## reaction TiCpCl3* → TiCpCl2* + Cl* on Al-terminated γ-TiAl(110) precovered with 17.5 Al per nm², 1.37 nm² cell
rev-vdW-DF2 results
remark: this method missed its lab check on clean surfaces' barriers; an adsorbed state may be short-lived
activation barrier from the adsorbed reactant: 0.05 eV

## Rh(100): cyclo[C(CHCH3)CHCHCHCH]* → cyclo[C(CHCH2)CHCHCHCH]* + H*
rev-vdW-DF2 results
remark: this method missed its lab check
activation barrier from the adsorbed reactant: 0.39 eV
energy of the transition state relative to the gas-phase reactant: -3.63 eV

## the reaction Co(tmeda)Cl2* → Co(CH3N(CH2)CH2CH2N(CH3)CH3)Cl2* + H* on Co/Si-terminated CoSi(100) precovered with 2.6 N(CH3)2 per nm², 1.56 nm² cell, tmeda: tetramethylethylenediamine
rev-vdW-DF2 results
remark: this method missed its lab check on clean surfaces' barriers; an adsorbed state may be short-lived; the barrier may be far too high, as the path may not begin at the reactant's lowest pose
activation barrier from the adsorbed reactant: 1.60 eV

## reaction SiH3CH3* → CH3* + SiH3* on Ni/Si-terminated NiSi(111) precovered with 1.9 (EtCp) per nm², 1.54 nm² cell
optB88-vdW//rev-vdW-DF2 results
remark: the same calculation in rev-vdW-DF2 missed its lab check on clean surfaces' barriers; only an estimate, as no saddle converged
activation barrier from the adsorbed reactant: 0.97 eV
reverse activation barrier from the separately adsorbed products: 2.28 eV
energy of the transition state relative to the gas-phase reactant: 0.66 eV

## SiHCl3* dissociation into SiHCl2* and Cl* on Si-terminated TaSi2(10-12) with 15.7 preadsorbed F atoms per nm², 1.53 nm² cell
rev-vdW-DF2 results
remark: this method missed its lab check on clean surfaces' barriers; the surface itself rearranges; the layer rearranges into a lower form than its reference; the layer has a lower arrangement that the search missed; counts from the reactant's rearranged layer; the top may be too high, as its layer is in a higher form than the reactant's; the search may have missed a lower arrangement of the layer; may include a further rebuilding of the surface; further bonds break past the saddle
activation barrier from the adsorbed reactant: 2.72 eV

## Co(CH3NC(CH3)NCH2)* → Co* + CH3NC(CH3)NCH2* on Co/Si-terminated CoSi2(110)
optB88-vdW//rev-vdW-DF2 results
remark: the same calculation in rev-vdW-DF2 missed its lab check; an earlier saddle may be higher
activation barrier from the adsorbed reactant: 0.34 eV

## reaction Ir(C2H4)2(Cp)* → Ir(cyclo[CCHCHCHCH])(C2H4)2* + H* on Ir(111) precovered with 1.9 (Cp) per nm², 1.61 nm² cell
optB88-vdW//rev-vdW-DF2 results
remark: the same calculation in rev-vdW-DF2 missed its lab check on clean surfaces' barriers; the layer has a lower arrangement that the search missed; the barrier may be too high, as the path starts above the reactants' lowest state
activation barrier from the adsorbed reactant: 0.54 eV

## the reaction Ti(CH3NCH2)(N(CH3)2)Cl2* → Ti(N(CH3)2)Cl2* + CH3NCH2* on Si-terminated C49-TiSi2(021) (axes a < c < b)
rev-vdW-DF2 results
remark: this method missed its lab check
activation barrier from the adsorbed reactant: 0.75 eV